compound  system  theory  remark  result
a free-standing (112) film of 8 cation layers cut from tetragonal (P42/nmc) HfO2  indexed on a 3.6 × 3.6 × 5.2 Å cell, with 1 HF taken up on each face per 36 Å² cell  HSE06 on r2SCAN+rVV10 geometries  this method missed its lab check; it may have no barrier to the lower form; sensitive to the arrangement of H; only metastable; the k-mesh can miss a band edge  ionization energy from the bulk VBM averaged over both surfaces 9.55 eV
polar o-phase (Pca21) ZrO2 (011) film with 8 layers of metal ions and vacuum on both sides  polar axis c, 1×2 cell, with 1 × (OH⁻ added on the positive face and H⁺ added on the negative face) per 76 Å² cell  r2SCAN+rVV10  not checked against measurements; sensitive to the arrangement of H; the k-mesh can miss a band edge  surface ionization energy at the positive end of the polarization 6.43 eV; IP (P⁻ surface) 6.52 eV; EA (positive polar face) 2.44 eV; electron affinity (EA) on the face with negative polarisation charge 2.53 eV; calculated energy band gap (counting any surface states) 4.0 eV
unsupported (110) nanosheet comprising 8 cationic layers of m-Hf0.5Zr0.5O2 (P21/c)  Hf and Zr in alternate planes, in-plane lattice relaxed, with areas as cut, bare  r2SCAN+rVV10  the same calculation in HSE06 missed its lab check; the k-mesh can miss a band edge  ionization energy from the bulk VBM averaged over both surfaces 6.20 eV